Relaxed structures from a DFT study of Ca on Al's site next to Si on Al's site in AlN (P63mc)

They can include metastable forms and reference structures, such as a clean host or a free molecule. Learned potentials proposed many of the starting structures, and made any amorphous part.

A periodic cell (Al148CaN150Si, charge +2, net moment 2 μB), relaxed in HSE06:
300
Lattice="15.5237 0 0 -7.7618 13.4439 0 0 0 14.9044" pbc="T T T"
Al 9.322 1.826 0.006
Al 3.11 1.862 0.009
Si 6.207 1.856 0.003
Al 1.543 4.496 0.003
Al 4.646 4.488 0.002
Al 7.79 4.49 0.013
Al 10.878 4.482 -0.001
Al -3.104 7.149 -0.001
Al 0.013 7.142 0.003
Al 9.298 7.135 0.002
Al 6.206 7.17 0
Al -4.707 9.722 0.04
Al -1.514 9.73 0.042
Al 7.739 9.848 0
Al 1.566 9.856 -0.001
Al -6.335 12.579 0.039
Al 0.094 12.591 0.043
Al 3.124 12.557 0.005
Al 6.18 12.554 0.003
N 6.21 1.804 1.785
N 0.007 1.79 1.892
N 3.111 1.797 1.897
N 9.308 1.795 1.892
N 12.418 1.792 1.891
N -1.551 4.481 1.893
N 1.552 4.484 1.897
N 4.659 4.481 1.891
N 7.766 4.483 1.898
N 10.868 4.482 1.893
N -3.105 7.176 1.894
N 0 7.172 1.896
N 3.105 7.171 1.892
N 6.21 7.17 1.895
N 9.313 7.169 1.896
N -4.66 9.856 1.906
N -1.552 9.858 1.907
N 1.548 9.865 1.893
N 4.655 9.862 1.894
N 7.762 9.86 1.895
N -6.208 12.546 1.905
N 6.208 12.548 1.896
N -0.007 12.556 1.903
N 3.101 12.55 1.896
N -3.105 12.535 2.066
Al 1.556 0.903 2.498
Al 4.645 0.889 2.505
Al 7.768 0.903 2.489
Al 10.87 0.899 2.487
Al 13.972 0.899 2.484
Al 0 3.586 2.485
Al 3.101 3.593 2.493
Al 6.21 3.608 2.481
Al 9.321 3.592 2.492
Al 12.422 3.585 2.484
Al -1.551 6.271 2.486
Al 1.555 6.275 2.488
Al 4.656 6.28 2.484
Al 7.759 6.279 2.492
Al 10.867 6.273 2.488
Al -3.106 8.957 2.512
Al 0.01 8.957 2.503
Al 3.106 8.963 2.483
Al 6.204 8.962 2.486
Al 9.301 8.956 2.503
Al -4.664 11.646 2.546
Al -1.553 11.646 2.546
Al 1.559 11.649 2.5
Al 7.752 11.647 2.501
Al 4.656 11.65 2.489
N 1.557 0.895 4.39
N 4.668 0.92 4.395
N 7.749 0.903 4.374
N 10.863 0.898 4.378
N 13.971 0.898 4.378
N 0.001 3.584 4.379
N 3.104 3.588 4.383
N 6.211 3.577 4.367
N 9.315 3.586 4.38
N 12.419 3.585 4.378
N -1.553 6.274 4.38
N 1.553 6.274 4.381
N 4.657 6.272 4.377
N 7.76 6.272 4.382
N 10.866 6.274 4.38
N -3.105 8.965 4.399
N 0 8.961 4.391
N 3.103 8.964 4.378
N 6.208 8.962 4.379
N 9.312 8.959 4.391
N -4.675 11.641 4.428
N -1.534 11.641 4.426
N 1.551 11.656 4.388
N 4.655 11.653 4.381
N 7.759 11.652 4.39
Al -0.002 1.795 4.969
Al 3.105 1.801 4.98
Al 6.209 1.801 4.996
Al 9.315 1.797 4.968
Al 12.419 1.794 4.968
Al -1.552 4.48 4.968
Al 1.55 4.483 4.97
Al 4.656 4.483 4.967
Al 7.764 4.481 4.967
Al 10.87 4.481 4.97
Al -3.104 7.164 4.973
Al 0.001 7.165 4.972
Al 3.105 7.17 4.968
Al 6.207 7.171 4.969
Al 9.313 7.164 4.973
Al -4.664 9.852 4.997
Al -1.547 9.852 4.997
Al 1.555 9.858 4.974
Al 4.655 9.859 4.968
Al 7.756 9.857 4.974
Al -6.219 12.549 4.994
Al -3.104 12.55 4.959
Al 0.005 12.551 4.99
Al 3.108 12.551 4.971
Al 6.204 12.551 4.97
N -0.003 1.794 6.864
N 3.106 1.794 6.876
N 6.21 1.795 6.885
N 9.314 1.794 6.861
N 12.418 1.793 6.864
N -1.553 4.48 6.864
N 1.553 4.48 6.866
N 4.659 4.481 6.861
N 7.761 4.479 6.862
N 10.866 4.479 6.865
N -3.105 7.164 6.865
N 0 7.167 6.866
N 3.106 7.17 6.864
N 6.208 7.169 6.865
N 9.313 7.165 6.866
N -4.66 9.856 6.891
N -1.551 9.858 6.891
N 1.554 9.859 6.867
N 4.656 9.859 6.864
N 7.758 9.857 6.866
N -6.213 12.549 6.889
N -3.105 12.55 6.874
N 6.206 12.55 6.864
N 0.001 12.552 6.885
N 3.105 12.55 6.866
Al -0.001 3.586 7.45
Al 1.554 6.272 7.449
Al 7.759 6.272 7.449
Al 6.205 8.96 7.45
Al 7.751 11.648 7.449
Al 4.656 11.651 7.448
Al 1.547 0.904 7.451
Al 4.654 0.895 7.458
Al 7.769 0.903 7.454
Al 10.868 0.899 7.45
Al 13.969 0.898 7.45
Al 3.106 3.59 7.452
Al 6.209 3.594 7.454
Al 9.315 3.586 7.45
Al 12.42 3.584 7.45
Al -1.551 6.269 7.45
Al 4.656 6.274 7.451
Al 10.866 6.27 7.451
Al -3.105 8.95 7.45
Al 0.008 8.956 7.451
Al 3.107 8.96 7.451
Al 9.304 8.955 7.45
Al 1.56 11.649 7.45
Al -4.656 11.653 7.459
Al -1.555 11.655 7.46
N 1.548 0.905 9.346
N 7.769 0.904 9.346
N 13.97 0.897 9.349
N 0 3.585 9.348
N 6.209 3.593 9.348
N 12.419 3.584 9.349
N -1.552 6.27 9.348
N 1.555 6.272 9.346
N 7.758 6.27 9.347
N 10.865 6.271 9.349
N -3.105 8.949 9.343
N 0.009 8.956 9.346
N 3.106 8.96 9.349
N 6.205 8.96 9.347
N 9.302 8.954 9.345
N 1.559 11.648 9.347
N 4.655 11.65 9.346
N 7.75 11.646 9.343
N 4.656 0.892 9.371
N 10.866 0.899 9.351
N 3.108 3.589 9.351
N 9.313 3.585 9.352
N 4.656 6.272 9.351
N -4.655 11.652 9.383
N -1.556 11.655 9.386
Al -0.006 1.797 9.933
Al 3.095 1.802 9.926
Al 6.218 1.803 9.906
Al 9.321 1.798 9.934
Al 12.42 1.794 9.933
Al -1.552 4.479 9.931
Al 1.551 4.483 9.929
Al 4.657 4.485 9.935
Al 7.763 4.483 9.931
Al 10.869 4.479 9.93
Al -3.104 7.157 9.931
Al 0.003 7.161 9.927
Al 3.105 7.169 9.931
Al 6.207 7.169 9.93
Al 9.31 7.16 9.927
Al -4.663 9.831 9.899
Al -1.549 9.833 9.901
Al 1.558 9.855 9.928
Al 4.656 9.858 9.93
Al 7.753 9.855 9.926
Al 3.111 12.55 9.927
Al 6.201 12.549 9.927
Al -6.236 12.558 9.9
Al -3.108 12.556 9.948
Al 0.021 12.559 9.906
N 0 1.793 11.836
N 3.098 1.801 11.827
N 6.227 1.807 11.797
N 9.312 1.794 11.845
N 12.417 1.793 11.834
N -1.552 4.479 11.831
N 1.551 4.483 11.827
N 4.665 4.476 11.846
N 7.762 4.479 11.837
N 10.868 4.479 11.831
N -3.105 7.162 11.834
N 0.002 7.161 11.826
N 3.106 7.169 11.832
N 6.209 7.169 11.83
N 9.31 7.156 11.827
N -4.664 9.821 11.797
N -1.55 9.827 11.8
N 1.551 9.863 11.832
N 4.655 9.86 11.83
N 7.758 9.857 11.829
N -6.243 12.559 11.797
N 0.024 12.57 11.812
N 3.109 12.553 11.827
N 6.199 12.551 11.826
N -3.111 12.548 11.949
Al -4.728 11.61 12.27
Al -1.496 11.615 12.275
Al 1.55 0.9 12.404
Al 7.755 0.915 12.386
Al 10.869 0.898 12.413
Al 13.969 0.897 12.413
Al 4.672 0.978 12.391
Al 0 3.588 12.413
Al 3.097 3.599 12.415
Al 6.219 3.585 12.398
Al 9.32 3.592 12.413
Al 12.421 3.585 12.414
Al -1.549 6.267 12.412
Al 1.555 6.271 12.412
Al 4.658 6.277 12.414
Al 7.756 6.272 12.41
Al 10.865 6.268 12.411
Al -3.107 8.948 12.395
Al 0.012 8.944 12.397
Al 9.297 8.941 12.396
Al 3.108 8.961 12.413
Al 6.203 8.96 12.413
Al 7.738 11.649 12.398
Al 1.57 11.654 12.399
Al 4.655 11.65 12.41
N -5.01 11.441 14.182
N -1.226 11.46 14.189
N 1.591 0.891 14.315
N 10.845 0.9 14.317
N 13.975 0.897 14.316
N 7.658 0.96 14.344
N 4.754 1.178 14.279
N 6.245 3.53 14.348
N 0.003 3.586 14.314
N 3.091 3.625 14.312
N 9.32 3.593 14.314
N 12.42 3.585 14.313
N -1.55 6.274 14.315
N 1.558 6.276 14.311
N 4.666 6.265 14.314
N 7.748 6.258 14.312
N 10.864 6.274 14.314
N 0.028 8.934 14.302
N 9.275 8.921 14.302
N -3.108 8.976 14.312
N 3.107 8.963 14.313
N 6.2 8.957 14.312
N 7.719 11.642 14.303
N 1.57 11.666 14.306
N 4.649 11.651 14.311
Ca -3.131 12.468 14.751
Al 0.003 1.802 14.901
Al 12.418 1.798 14.901
Al -1.552 4.477 14.902
Al 3.109 7.169 14.9
Al 4.654 9.857 14.902

A periodic cell (Al148CaN150Si, charge +1, net moment 1 μB), relaxed in HSE06:
300
Lattice="15.5237 0 0 -7.7618 13.4439 0 0 0 14.9044" pbc="T T T"
Al 9.313 1.812 0.005
Al 3.114 1.871 0.006
Al -1.551 4.477 -0.001
Al 1.541 4.5 0.004
Al 4.649 4.487 0.001
Al 7.793 4.489 0.013
Al 10.879 4.481 0
Al 9.302 7.135 0.002
Al 0.01 7.153 0.004
Al 6.206 7.17 0.001
Al -4.696 9.72 0.032
Al -1.502 9.824 -0.001
Al 7.741 9.847 0
Al 0.019 12.525 0.004
Al -6.342 12.574 0.035
Al 3.115 12.554 0.006
Al 6.176 12.553 0.004
N 6.21 1.805 1.784
N 0.009 1.789 1.893
N 3.111 1.8 1.897
N 9.311 1.796 1.893
N 12.42 1.793 1.894
N -1.55 4.479 1.896
N 1.552 4.483 1.9
N 4.66 4.481 1.892
N 7.768 4.484 1.9
N 10.87 4.481 1.896
N -3.104 7.172 1.896
N 0.002 7.165 1.901
N 3.106 7.17 1.894
N 6.211 7.17 1.897
N 9.314 7.168 1.897
N -4.659 9.857 1.903
N -1.549 9.855 1.902
N 1.552 9.863 1.893
N 4.657 9.861 1.896
N 7.762 9.859 1.896
N -6.21 12.545 1.904
N 6.21 12.548 1.898
N -0.001 12.553 1.898
N 3.108 12.552 1.901
N -3.115 12.543 2.114
Al 1.559 0.901 2.496
Al 4.648 0.894 2.514
Al 7.769 0.891 2.474
Al 10.87 0.897 2.485
Al 13.973 0.898 2.484
Al 0.001 3.586 2.486
Al 3.102 3.593 2.493
Al 6.213 3.604 2.479
Al 9.322 3.588 2.49
Al 12.423 3.585 2.485
Al -1.55 6.272 2.485
Al 1.554 6.276 2.489
Al 4.656 6.279 2.484
Al 7.761 6.278 2.491
Al 10.87 6.273 2.486
Al -3.095 8.962 2.497
Al 0.004 8.96 2.488
Al 3.103 8.964 2.481
Al 6.205 8.963 2.485
Al 9.306 8.957 2.499
Al -1.551 11.645 2.522
Al 7.753 11.647 2.5
Al 1.555 11.652 2.486
Al 4.655 11.651 2.489
Al -4.665 11.644 2.555
N 1.558 0.895 4.391
N 4.668 0.931 4.403
N 7.749 0.905 4.367
N 10.864 0.899 4.379
N 13.972 0.898 4.379
N 0.001 3.584 4.381
N 3.104 3.59 4.384
N 6.212 3.579 4.367
N 9.316 3.586 4.381
N 12.419 3.585 4.38
N -1.552 6.272 4.381
N 1.554 6.274 4.383
N 4.658 6.273 4.379
N 7.76 6.273 4.383
N 10.866 6.273 4.381
N -3.106 8.964 4.393
N 0.003 8.959 4.385
N 3.105 8.963 4.378
N 6.208 8.962 4.381
N 9.311 8.958 4.39
N -4.684 11.637 4.435
N -1.531 11.639 4.418
N 1.554 11.655 4.382
N 4.656 11.652 4.383
N 7.758 11.652 4.391
Al -3.101 12.549 4.939
Al -0.001 1.794 4.97
Al 3.106 1.802 4.983
Al 6.213 1.801 4.995
Al 9.313 1.794 4.964
Al 12.418 1.794 4.968
Al -1.552 4.481 4.968
Al 1.55 4.484 4.971
Al 4.657 4.483 4.967
Al 7.764 4.481 4.966
Al 10.869 4.481 4.97
Al -3.103 7.167 4.969
Al 0.001 7.168 4.968
Al 3.105 7.172 4.968
Al 6.208 7.171 4.97
Al 9.314 7.164 4.972
Al -4.661 9.849 4.996
Al -1.546 9.853 4.984
Al 1.553 9.86 4.967
Al 4.655 9.859 4.968
Al 7.757 9.857 4.973
Al -6.22 12.548 4.997
Al 0.005 12.549 4.977
Al 3.105 12.549 4.968
Al 6.204 12.55 4.971
N -0.003 1.794 6.865
N 3.105 1.796 6.878
N 6.212 1.796 6.884
N 9.314 1.794 6.86
N 12.418 1.793 6.865
N -1.553 4.48 6.865
N 1.552 4.481 6.867
N 4.659 4.482 6.862
N 7.761 4.48 6.862
N 10.866 4.479 6.866
N -3.105 7.164 6.863
N 0 7.168 6.865
N 3.106 7.171 6.865
N 6.208 7.169 6.866
N 9.313 7.165 6.866
N -4.66 9.854 6.89
N -1.551 9.857 6.88
N 1.553 9.86 6.863
N 4.655 9.859 6.864
N 7.757 9.857 6.866
N -6.215 12.55 6.891
N 6.205 12.55 6.866
N -3.106 12.551 6.86
N 0.002 12.553 6.874
N 3.103 12.55 6.864
Al 4.653 11.651 7.449
Al 1.547 0.904 7.453
Al 4.655 0.891 7.455
Al 7.769 0.898 7.454
Al 10.866 0.897 7.45
Al 13.969 0.898 7.451
Al -0.001 3.586 7.451
Al 3.106 3.591 7.454
Al 6.209 3.593 7.454
Al 9.314 3.584 7.451
Al 12.419 3.585 7.451
Al -1.551 6.272 7.45
Al 1.552 6.275 7.45
Al 4.655 6.275 7.452
Al 7.759 6.272 7.45
Al 10.867 6.271 7.451
Al -3.101 8.953 7.45
Al 0.005 8.96 7.451
Al 3.103 8.963 7.452
Al 6.204 8.961 7.451
Al 9.306 8.956 7.451
Al 7.751 11.648 7.451
Al -4.652 11.655 7.455
Al -1.556 11.656 7.451
Al 1.554 11.65 7.45
N 1.547 0.906 9.346
N 7.769 0.9 9.345
N 13.97 0.898 9.35
N 0 3.586 9.349
N 6.209 3.594 9.348
N 12.419 3.584 9.35
N -1.552 6.271 9.347
N 1.553 6.275 9.347
N 7.758 6.27 9.348
N 10.866 6.271 9.349
N -3.102 8.951 9.341
N 0.005 8.96 9.345
N 3.102 8.962 9.35
N 6.203 8.96 9.349
N 9.302 8.954 9.344
N 7.748 11.646 9.344
N 1.553 11.65 9.346
N 4.652 11.651 9.346
N 4.656 0.892 9.364
N 10.865 0.899 9.35
N 3.107 3.591 9.352
N 9.313 3.585 9.352
N 4.655 6.273 9.352
N -4.654 11.653 9.376
N -1.558 11.657 9.365
Al -0.005 1.797 9.935
Al 3.099 1.8 9.926
Al 6.218 1.8 9.906
Al 9.316 1.794 9.937
Al 12.417 1.793 9.934
Al -1.552 4.481 9.933
Al 1.55 4.485 9.931
Al 4.658 4.484 9.938
Al 7.763 4.482 9.934
Al 10.868 4.48 9.933
Al -3.103 7.163 9.933
Al 0.001 7.169 9.931
Al 3.102 7.171 9.934
Al 6.207 7.17 9.932
Al 9.311 7.161 9.929
Al -4.66 9.834 9.899
Al -1.551 9.848 9.919
Al 1.551 9.859 9.935
Al 4.652 9.859 9.933
Al 7.754 9.855 9.928
Al 3.103 12.548 9.931
Al 6.199 12.549 9.929
Al -6.232 12.556 9.9
Al 0.008 12.553 9.924
Al -3.1 12.552 9.962
N -0.001 1.793 11.838
N 3.096 1.804 11.825
N 6.227 1.809 11.793
N 9.31 1.794 11.845
N 12.416 1.793 11.835
N -1.552 4.479 11.832
N 1.55 4.485 11.828
N 4.665 4.478 11.847
N 7.762 4.479 11.838
N 10.868 4.479 11.832
N -3.105 7.162 11.834
N 0.001 7.164 11.827
N 3.105 7.17 11.834
N 6.209 7.169 11.832
N 9.31 7.156 11.828
N -4.665 9.82 11.793
N -1.553 9.837 11.806
N 1.549 9.864 11.836
N 4.654 9.86 11.832
N 7.757 9.856 11.83
N -6.247 12.559 11.794
N 0.014 12.569 11.819
N 3.104 12.552 11.828
N 6.196 12.551 11.826
N -3.118 12.554 11.929
Al -4.721 11.613 12.268
Al 1.552 0.898 12.402
Al 7.75 0.907 12.396
Al 10.866 0.895 12.417
Al 13.968 0.897 12.415
Al 4.674 0.969 12.391
Al 0 3.589 12.415
Al 3.096 3.599 12.416
Al 6.219 3.582 12.402
Al 9.32 3.589 12.417
Al 12.421 3.585 12.416
Al -1.548 6.271 12.416
Al 1.551 6.276 12.417
Al 4.657 6.278 12.417
Al 7.757 6.272 12.413
Al 10.868 6.269 12.415
Al 9.301 8.943 12.399
Al -3.101 8.955 12.404
Al 0.002 8.953 12.418
Al 3.102 8.964 12.418
Al 6.201 8.961 12.415
Al -1.498 11.615 12.408
Al 7.737 11.649 12.398
Al 1.557 11.657 12.42
Al 4.649 11.652 12.414
N -5.036 11.427 14.171
N -1.347 11.526 14.242
N 1.593 0.889 14.316
N 10.85 0.903 14.318
N 13.976 0.897 14.318
N 7.661 0.964 14.346
N 4.752 1.21 14.269
N 0.004 3.584 14.316
N 3.088 3.633 14.313
N 9.322 3.59 14.317
N 12.422 3.584 14.314
N -1.548 6.267 14.316
N 1.557 6.274 14.314
N 4.666 6.266 14.316
N 7.75 6.259 14.314
N 10.867 6.273 14.317
N 0.029 8.919 14.314
N 9.275 8.918 14.303
N -3.104 8.966 14.314
N 3.108 8.962 14.315
N 6.199 8.957 14.315
N 7.71 11.641 14.303
N 1.585 11.672 14.317
N 4.651 11.652 14.314
N 6.249 3.537 14.35
Ca -3.203 12.505 14.791
Al 0.006 1.801 14.901
Al 12.417 1.797 14.902
Si 6.212 1.852 14.9
Al -3.095 7.159 14.903
Al 3.105 7.17 14.9
Al 1.554 9.862 14.896
Al 4.651 9.859 14.903

A periodic cell (Al148CaN150Si), relaxed in HSE06:
300
Lattice="15.5237 0 0 -7.7618 13.4439 0 0 0 14.9044" pbc="T T T"
Al 9.31 1.811 0.005
Al 12.417 1.797 -0.001
Al -1.552 4.477 0
Al 1.538 4.498 0.005
Al 4.647 4.487 0
Al 7.796 4.494 0.015
Al 10.879 4.482 0.001
Al 9.305 7.144 0.004
Al 0.007 7.151 0.004
Al 6.21 7.173 0.001
Al 4.655 9.862 -0.001
Al 0.03 12.517 -0.001
Al 3.12 12.554 0.008
Al 6.185 12.551 0.006
N 6.209 1.808 1.783
N 0.004 1.791 1.896
N 3.111 1.8 1.895
N 9.309 1.796 1.895
N 12.417 1.794 1.897
N -1.552 4.479 1.898
N 1.551 4.483 1.902
N 4.659 4.481 1.893
N 7.768 4.483 1.903
N 10.869 4.479 1.898
N -3.104 7.169 1.898
N 0.001 7.164 1.903
N 3.105 7.17 1.896
N 6.21 7.169 1.899
N 9.312 7.161 1.902
N -4.663 9.853 1.9
N -1.548 9.855 1.9
N 1.551 9.862 1.895
N 4.655 9.861 1.898
N 7.76 9.858 1.897
N -6.215 12.544 1.9
N 0 12.552 1.897
N 3.107 12.553 1.904
N 6.202 12.551 1.904
N -3.105 12.549 2.172
Al 1.557 0.889 2.482
Al 4.645 0.901 2.526
Al 7.766 0.89 2.471
Al 10.869 0.898 2.486
Al 13.972 0.897 2.484
Al 0 3.583 2.485
Al 3.1 3.59 2.49
Al 6.212 3.605 2.478
Al 9.322 3.588 2.491
Al 12.422 3.585 2.486
Al -1.553 6.273 2.484
Al 1.553 6.275 2.489
Al 4.656 6.28 2.484
Al 7.762 6.279 2.492
Al 10.869 6.274 2.486
Al -3.106 8.967 2.482
Al 0 8.96 2.485
Al 3.103 8.965 2.48
Al 6.208 8.965 2.483
Al 9.312 8.959 2.485
Al -4.671 11.641 2.535
Al -1.545 11.64 2.535
Al 1.555 11.652 2.486
Al 4.656 11.652 2.49
Al 7.757 11.651 2.486
N 1.557 0.897 4.385
N 4.667 0.942 4.412
N 7.749 0.905 4.367
N 10.864 0.899 4.381
N 13.97 0.899 4.381
N 0 3.585 4.382
N 3.103 3.592 4.384
N 6.213 3.581 4.368
N 9.315 3.586 4.383
N 12.419 3.585 4.383
N -1.552 6.272 4.382
N 1.555 6.274 4.384
N 4.658 6.273 4.38
N 7.758 6.272 4.385
N 10.866 6.272 4.382
N -3.105 8.963 4.387
N 0.004 8.957 4.384
N 3.104 8.963 4.379
N 6.207 8.962 4.381
N 9.309 8.956 4.384
N -4.689 11.634 4.429
N -1.521 11.634 4.427
N 1.556 11.655 4.383
N 4.655 11.651 4.385
N 7.754 11.652 4.385
Al -3.104 12.548 4.914
Al 0.001 1.793 4.966
Al 3.101 1.803 4.983
Al 6.213 1.803 4.998
Al 9.312 1.794 4.965
Al 12.419 1.794 4.969
Al -1.552 4.481 4.969
Al 1.55 4.484 4.97
Al 4.656 4.483 4.966
Al 7.764 4.483 4.967
Al 10.869 4.482 4.971
Al -3.104 7.17 4.966
Al 0.001 7.168 4.968
Al 3.105 7.172 4.969
Al 6.208 7.172 4.97
Al 9.314 7.168 4.969
Al -4.663 9.849 4.984
Al -1.547 9.849 4.984
Al 1.552 9.859 4.967
Al 4.656 9.859 4.968
Al 7.76 9.858 4.967
Al -6.221 12.547 4.985
Al 0.007 12.549 4.981
Al 3.106 12.549 4.969
Al 6.206 12.549 4.968
N -3.105 12.552 6.844
N -0.003 1.795 6.863
N 3.102 1.797 6.877
N 6.214 1.799 6.885
N 9.315 1.795 6.86
N 12.418 1.793 6.866
N -1.553 4.48 6.866
N 1.552 4.482 6.867
N 4.659 4.483 6.862
N 7.762 4.481 6.863
N 10.866 4.48 6.867
N -3.105 7.165 6.862
N 0 7.168 6.864
N 3.106 7.171 6.866
N 6.208 7.17 6.867
N 9.313 7.167 6.865
N -4.659 9.853 6.878
N -1.551 9.855 6.879
N 1.554 9.86 6.863
N 4.656 9.859 6.865
N 7.758 9.858 6.863
N 6.206 12.55 6.864
N -6.216 12.551 6.879
N 0.005 12.555 6.875
N 3.105 12.551 6.866
Al -3.105 8.956 7.45
Al -4.651 11.656 7.444
Al -1.561 11.657 7.446
Al 1.547 0.9 7.453
Al 4.654 0.887 7.45
Al 7.769 0.899 7.456
Al 10.866 0.898 7.452
Al 13.971 0.897 7.452
Al -0.001 3.585 7.452
Al 3.105 3.59 7.455
Al 6.21 3.594 7.456
Al 9.314 3.586 7.452
Al 12.42 3.585 7.453
Al -1.552 6.273 7.451
Al 1.552 6.275 7.452
Al 4.656 6.276 7.454
Al 7.761 6.275 7.451
Al 10.867 6.274 7.451
Al 0.004 8.961 7.452
Al 3.104 8.964 7.453
Al 6.208 8.964 7.453
Al 9.309 8.96 7.451
Al 7.756 11.65 7.451
Al 1.555 11.651 7.452
Al 4.656 11.652 7.45
N 1.548 0.904 9.344
N 7.77 0.902 9.344
N 13.97 0.898 9.349
N 0 3.585 9.349
N 6.209 3.596 9.348
N -1.552 6.272 9.348
N 1.554 6.275 9.348
N 7.76 6.273 9.349
N 10.866 6.273 9.348
N -3.105 8.953 9.338
N 0.007 8.96 9.344
N 6.207 8.963 9.35
N 9.306 8.958 9.343
N 1.555 11.65 9.347
N 7.754 11.648 9.342
N 4.655 11.652 9.347
N 4.656 0.892 9.358
N 10.865 0.899 9.351
N 3.108 3.592 9.351
N 9.314 3.586 9.353
N 12.419 3.585 9.351
N 4.656 6.274 9.353
N 3.104 8.963 9.351
N -4.652 11.655 9.354
N -1.558 11.657 9.357
Al -0.002 1.794 9.938
Al 3.099 1.796 9.926
Al 6.215 1.798 9.905
Al 9.316 1.794 9.94
Al 12.42 1.793 9.937
Al -1.552 4.482 9.936
Al 1.55 4.484 9.934
Al 4.658 4.485 9.941
Al 7.764 4.485 9.936
Al 10.869 4.483 9.935
Al -3.104 7.168 9.936
Al 0 7.17 9.934
Al 3.103 7.172 9.937
Al 6.21 7.173 9.935
Al 9.314 7.17 9.934
Al -4.658 9.849 9.916
Al -1.554 9.85 9.918
Al 1.551 9.86 9.938
Al 4.656 9.861 9.936
Al 7.761 9.859 9.936
Al 3.105 12.548 9.934
Al 6.207 12.548 9.934
Al -6.218 12.551 9.917
Al 0.005 12.552 9.923
Al -3.108 12.547 9.972
N -0.001 1.794 11.838
N 3.096 1.806 11.821
N 6.229 1.813 11.79
N 9.311 1.795 11.847
N 12.417 1.793 11.836
N -1.552 4.48 11.833
N 1.549 4.485 11.829
N 4.665 4.48 11.848
N 7.764 4.483 11.839
N 10.868 4.48 11.833
N -3.104 7.163 11.833
N 0.001 7.164 11.828
N 3.106 7.17 11.836
N 6.21 7.171 11.834
N 9.312 7.161 11.829
N -4.661 9.829 11.797
N -1.552 9.834 11.8
N 1.55 9.863 11.837
N 4.655 9.861 11.834
N 7.76 9.859 11.834
N -6.237 12.559 11.799
N 0.019 12.57 11.814
N 3.108 12.552 11.829
N 6.201 12.551 11.828
N -3.108 12.558 11.91
Al 1.555 0.891 12.411
Al 7.748 0.906 12.393
Al 10.867 0.895 12.419
Al 13.971 0.895 12.419
Al 4.672 0.96 12.387
Al 0 3.586 12.419
Al 3.097 3.595 12.419
Al 6.219 3.582 12.403
Al 9.32 3.591 12.419
Al 12.421 3.586 12.418
Al -1.551 6.273 12.42
Al 1.55 6.275 12.419
Al 4.659 6.279 12.42
Al 7.762 6.277 12.418
Al 10.867 6.274 12.419
Al -3.106 8.962 12.412
Al -0.001 8.956 12.421
Al 3.103 8.966 12.421
Al 6.208 8.965 12.421
Al 9.311 8.955 12.42
Al -4.719 11.614 12.398
Al -1.504 11.617 12.403
Al 1.557 11.658 12.421
Al 4.655 11.654 12.419
Al 7.752 11.654 12.42
N -4.925 11.493 14.217
N -1.309 11.506 14.225
N 1.584 0.891 14.318
N 10.848 0.904 14.321
N 13.969 0.9 14.32
N 7.659 0.965 14.346
N 4.75 1.246 14.253
N 0.001 3.583 14.319
N 3.084 3.637 14.315
N 9.322 3.589 14.319
N 12.42 3.583 14.316
N -1.552 6.266 14.319
N 1.556 6.273 14.316
N 4.666 6.267 14.318
N 7.75 6.256 14.317
N 10.866 6.266 14.319
N 0.032 8.912 14.316
N 9.273 8.901 14.315
N -3.107 8.962 14.316
N 3.109 8.962 14.318
N 6.199 8.957 14.318
N 7.693 11.649 14.316
N 1.598 11.671 14.318
N 4.649 11.654 14.317
N 6.255 3.548 14.351
Ca -3.124 12.545 14.841
Al 0.01 1.788 14.901
Al 3.105 1.864 14.902
Si 6.209 1.863 14.895
Al -3.104 7.171 14.902
Al 3.105 7.17 14.901
Al -4.71 9.815 14.893
Al -1.51 9.82 14.895
Al 1.552 9.861 14.895
Al 7.754 9.855 14.897
Al -6.269 12.514 14.896
